Compound, Space group, Case, Theory, Formation energy [eV]
Ti4IrRh, P4/mmm, "neutral Ti vacancy (next to 1 Ir, 4 Rh and 9 Ti), 24-atom cell, from the pure elements", DFT (PBEsol), 3.39